{"compound": "ZnAl2O4 spinel", "space_group": "Fd-3m", "method": "r2SCAN", "r2SCAN electronic dielectric constant": 3.22}
{"compound": "beta-NaFeO2-type ZnGeN2", "method": "r2SCAN", "r2SCAN electronic dielectric constant": 5.49}
{"compound": "NaPS2", "space_group": "Cc", "method": "r2SCAN", "r2SCAN electronic dielectric constant": 4.80}
{"compound": "Sr3Al2P4", "space_group": "C2/c", "method": "r2SCAN", "r2SCAN electronic dielectric constant": 7.31}
{"compound": "TaOBr3", "space_group": "I4/mmm", "method": "r2SCAN", "r2SCAN electronic dielectric constant": 3.28}
{"compound": "AsP", "space_group": "Cmc2_1", "method": "r2SCAN", "r2SCAN electronic dielectric constant": 15.15}
{"compound": "IrAsS", "space_group": "R3m", "method": "r2SCAN", "r2SCAN electronic dielectric constant": 14.35}
{"compound": "Sr4Ge3O10", "space_group": "I4/mmm", "method": "r2SCAN", "r2SCAN electronic dielectric constant": 4.02}
{"compound": "TiSnCl6", "space_group": "R3", "method": "r2SCAN", "r2SCAN electronic dielectric constant": 6.24}
{"compound": "VSbO4", "space_group": "I4_1/a", "method": "r2SCAN", "r2SCAN electronic dielectric constant": 8.80}
{"compound": "BiAl2Te4", "space_group": "P4/nnc", "method": "r2SCAN", "r2SCAN electronic dielectric constant": 8.73}
{"compound": "NaSbP2S6", "space_group": "P2_1", "method": "r2SCAN", "r2SCAN electronic dielectric constant": 5.45}